DFT results

HSE06 run on BN [F-43m], C on N's site next to a vacancy of N, charge +1, spin 1/2, about Cs symmetry, nucleus: B with 1 C at 1.49 Å and 2 N at 1.50 Å, 2.94 Å from the atom with the most spin (remark: in a test radical the isotropic part was over 25% off the all-electron value) finished: smallest-magnitude ¹¹B A-tensor principal component = -0.16 MHz, ¹¹B principal hyperfine component A_2 (intermediate in magnitude) = -0.22 MHz, boron-11 HFC principal value (largest in magnitude) = 14.3 MHz, core contribution to A_iso(¹¹B) = -4.75 MHz